- hydroxylated (101) face of α-cristobalite SiO₂ with 4.9 OH nm⁻² present as single silanols, band of the antisymmetric deformation of CH3 bonded to C (mixed with the scissor of CH2 bonded to C and N; 2 modes per cell) at the reacting site before the step O-Hf(NEtMe)(OH)2* + H2O → O-Hf(OH)3* + HNEtMe (earlier: Hf(NEtMe)4 binds at O-H and loses NEtMe as HNEtMe, then H2O replaces the grafted group's NEtMe with OH, releasing HNEtMe (twice)), 1.6 nm² supercell: rev-vdW-DF2 (remark: not checked against measurements) absolute IR intensity A per cell (E-field perpendicular to the surface) 1.2 km/mol
- NH₂/NH-terminated β-Si₃N₄(0001) (6.0 NH₂ nm⁻², 6.0 NH nm⁻²), band of the C-C stretch of CH3 bonded to C (mixed with the rock of CH3 bonded to C; bend of CH bonded to two C and Ru; one mode per cell) at the reacting site after the step N-H* + Ru(EtCp)(dmpd) → N-Ru(EtCp)* + Hdmpd (dmpd = 2,4-dimethylpentadienyl), 1.5 nm² supercell: r2SCAN+rVV10 (remark: not checked against measurements; the product may have lower forms) absolute IR intensity A per cell (E-field perpendicular to the surface) 0.7 km/mol
- chlorine-terminated Si(001) 2×1 surface, band of the symmetric Si-Cl stretch of Cl bonded to Si (mixed with the Ge-Si stretch of Si bonded to three Cl and Ge; one mode per cell) at the reacting site after the step SiCl2(g) + Cl* → SiCl3* (at a surface Ge atom next to Ge), 2.4 nm² supercell: DFT (PBEsol) (remark: not checked against measurements; the product may have lower forms) absolute IR intensity A per cell (E-field perpendicular to the surface) 19 km/mol